[HSE06] Sn on In's site with added H near the interface of amorphous Al2O3 on bixbyite In2O3(001), 3.7 Å into the bixbyite In2O3 from interface 1 (remark: one site in one model; not checked against measurements): binding energy (positive if bound) relative to interstitial H 7.3 Å into the bixbyite In2O3 (Fermi level at the VBM of bixbyite In2O3) = -0.51 eV, binding energy (positive if bound) relative to interstitial H 7.3 Å into the bixbyite In2O3 (Fermi level at mid-gap of bixbyite In2O3) = -0.51 eV, binding energy (positive if bound) relative to interstitial H 7.3 Å into the bixbyite In2O3 (Fermi level at the CBM of bixbyite In2O3) = -0.51 eV